Relaxed structures from a DFT study of the aqueous cleavage of the P-O bond of PO(OH)2-OPO(OH)2 (a cluster model of phosphosilicate glass) by H3PO4; 3 further explicit waters

They can include metastable forms and fragments. Learned potentials proposed many of the starting structures.

The reactants' complex (13 H, 14 O and 3 P atoms, singlet), relaxed in B3LYP-D4 in a continuum of water:
30
pbc="F F F"
O -1.589 0.509 0.532
P -1.813 -0.333 -0.758
O -2.812 -1.456 -0.39
O -2.273 0.435 -1.945
O -0.4 -0.985 -1.115
P 0.693 -1.933 -0.373
O 0.383 -3.376 -0.952
O 0.369 -2.005 1.095
O 2.029 -1.424 -0.793
O 0.646 1.719 0.842
P 1.653 2.101 -0.234
O 2.45 3.407 0.203
O 2.786 1.013 -0.331
O 1.059 2.406 -1.583
O 1.056 -0.08 2.547
O -1.263 2.755 -2.255
O -2.179 -2.794 1.672
H -2.604 -2.028 0.454
H -1.725 1.843 -2.147
H 0.793 -0.922 1.982
H 2.476 0.063 -0.51
H -0.721 1.045 0.596
H 2.868 3.361 1.081
H 1.995 -0.162 2.792
H -0.237 2.627 -1.911
H 0.962 0.725 1.889
H -1.711 3.384 -1.662
H 0.616 -3.506 -1.888
H -1.205 -2.642 1.607
H -2.304 -3.749 1.556

The products' complex (13 H, 14 O and 3 P atoms, singlet), relaxed in B3LYP-D4 in a continuum of water:
30
pbc="F F F"
O 0.309 -2.174 -0.856
P 0.211 -1.458 -2.245
O 0.464 -2.526 -3.38
O 1.444 -0.503 -2.338
O -1.118 -0.835 -2.494
P -0.52 0.665 2.26
O -1.677 0.273 1.383
O -1.02 1.399 3.574
O 0.413 -0.418 2.708
O 2.015 3.347 0.54
P 1.032 2.172 0.129
O -0.009 2.638 -0.839
O 1.908 1.021 -0.291
O 0.328 1.831 1.538
O -1.723 -2.31 0.57
O -2.005 1.071 -1.035
O 2.033 -1.209 0.968
H 1.301 -3.021 -3.32
H 1.59 0.139 -1.566
H -1.74 2.04 3.438
H -1.687 0.298 -1.627
H 1.579 4.191 0.753
H -2.536 -2.471 0.065
H 1.483 -1.73 0.318
H -0.589 -2.265 -0.292
H -1.798 -1.384 0.918
H -1.243 1.761 -1.053
H -1.963 0.731 -0.074
H 2.142 -0.309 0.501
H 1.379 -0.966 1.748

The reactants' complex (13 H, 14 O and 3 P atoms, singlet), relaxed in B3LYP-D4 in a continuum of water:
30
pbc="F F F"
O -1.502 0.367 0.494
P -1.715 -0.431 -0.759
O -2.739 -1.597 -0.541
O -2.097 0.295 -2.014
O -0.308 -1.186 -1.111
P 0.909 -1.827 -0.325
O 1 -3.301 -0.868
O 0.504 -2.052 1.15
O 2.132 -1.011 -0.536
O 0.552 1.667 1.017
P 1.238 2.474 -0.128
O 2.335 3.359 0.587
O 1.957 1.479 -1.09
O 0.332 3.394 -0.874
O 1.395 -0.342 2.739
O -1.322 2.578 -2.6
O -2.132 -3.08 1.501
H -2.565 -2.175 0.279
H -0.87 2.533 -3.461
H 0.864 -1.348 1.852
H 2.037 0.497 -0.823
H -0.322 1.133 0.77
H 3.028 2.871 1.067
H 0.883 -0.284 3.562
H -0.631 2.908 -1.898
H 1.216 0.496 2.255
H -1.638 1.595 -2.341
H 1.202 -3.392 -1.816
H -2.551 -2.797 2.329
H -1.191 -2.822 1.586

The products' complex (13 H, 14 O and 3 P atoms, singlet), relaxed in B3LYP-D4 in a continuum of water:
30
pbc="F F F"
O -3.656 1.857 2.041
P -2.451 0.889 1.638
O -3.104 -0.272 0.938
O -1.597 1.76 0.604
O -1.603 0.576 2.844
P 1.403 0.111 1.373
O 1.004 1.418 0.793
O 2.926 -0.114 1.584
O 0.778 -0.209 2.751
O -0.341 -2.341 -1.351
P 0.825 -1.458 -1.124
O 0.836 -0.117 -1.912
O 2.169 -2.165 -1.459
O 0.898 -1.094 0.432
O -1.434 1.138 -2.059
O -2.635 -1.094 -1.349
O 4.263 -0.847 -0.551
H 5.051 -1.382 -0.354
H -0.597 1.687 0.707
H 3.48 -0.342 0.771
H -0.22 0.104 2.829
H -3.39 2.634 2.562
H -0.034 0.407 -1.978
H 3.011 -1.69 -1.172
H -1.598 1.567 -1.186
H -1.587 1.803 -2.749
H -1.805 -1.672 -1.321
H -2.33 -0.264 -1.82
H 4.57 -0.125 -1.125
H -2.833 -0.764 -0.356

An intermediate (13 H, 14 O and 3 P atoms, singlet), relaxed in B3LYP-D4 in a continuum of water:
30
pbc="F F F"
O -2.399 -1.481 -0.007
P -1.066 -2.002 0.4
O -0.591 -1.514 1.819
O -1.123 -3.569 0.51
O 0.09 -1.589 -0.576
P 0.321 2.3 -2.253
O 0.368 3.516 -1.401
O -0.945 1.503 -2.271
O 1.4 1.967 -3.196
O 1.246 0.92 -0.322
P 1.066 1.5 1.155
O 2.233 1.029 2.052
O -0.29 1.126 1.681
O 1.322 3.025 0.98
O -0.545 -1.137 -2.955
O 2.091 -1.373 2.876
O -2.269 1.106 -0.074
H -0.527 -0.512 1.889
H -0.279 -4.02 0.696
H -0.788 -0.185 -2.86
H 0.948 3.39 0.12
H 0.886 0 -0.437
H 2.192 0.051 2.399
H -1.566 1.237 0.641
H -1.356 -1.592 -3.233
H -0.188 -1.482 -1.587
H 2.772 -1.93 2.467
H 1.239 -1.702 2.525
H -1.806 1.32 -0.955
H -2.437 0.098 -0.083

An intermediate (13 H, 14 O and 3 P atoms, singlet), relaxed in B3LYP-D4 in a continuum of water:
30
pbc="F F F"
O 1.385 4.829 1.388
P 0.736 3.658 0.777
O -0.841 3.732 0.937
O 1.048 3.572 -0.776
O 1.166 2.278 1.379
P 0.7 0.618 0.974
O 1.241 0.854 -0.49
O 1.683 0.146 2.129
O -0.805 1.005 1.258
O -0.25 -3.333 0.132
P 0.906 -2.439 0.707
O 0.258 -1.003 0.699
O 2.075 -2.392 -0.359
O 1.401 -2.946 1.998
O -1.586 -1.982 -1.679
O -2.729 -0.538 0.382
O 0.862 -0.96 -2.3
H -1.236 2.834 1.005
H 1.121 2.638 -1.078
H 2.151 0.886 2.556
H -1.508 0.34 0.962
H -0.789 -2.911 -0.611
H -2.105 -1.41 -1.064
H 1.8 -1.971 -1.216
H -0.07 -1.291 -2.276
H -2.226 -2.411 -2.268
H -3.517 0.009 0.229
H -3.01 -1.214 1.022
H 1.078 -0.747 -3.221
H 1.059 0.15 -1.199

An intermediate (13 H, 14 O and 3 P atoms, singlet), relaxed in B3LYP-D4 in a continuum of water:
30
pbc="F F F"
O -3.174 1.06 2.246
P -2.138 1.073 1.052
O -2.832 0.967 -0.269
O -1.343 2.427 1.217
O -1.164 -0.079 1.371
P 0.653 -0.212 1.186
O 0.775 1.143 0.498
O 0.438 -1.547 0.37
O 0.684 -0.324 2.778
O 4.842 -0.538 0.483
P 3.484 -0.086 0.134
O 3.079 -0.62 -1.3
O 3.361 1.495 0.089
O 2.395 -0.559 1.157
O 0.725 0.54 -2.151
O -1.736 -0.324 -2.146
O -1.828 -2.503 -0.696
H -2.678 -2.548 -0.228
H -0.4 2.248 0.927
H -0.49 -1.798 0.126
H 1.589 -0.462 3.108
H -4.08 1.328 2.011
H 2.245 -0.248 -1.695
H 2.403 1.728 0.224
H 0.874 1.241 -2.805
H 0.682 0.986 -1.269
H -1.745 -1.242 -1.731
H -0.766 -0.022 -2.215
H -1.671 -3.393 -1.049
H -2.186 0.267 -1.423
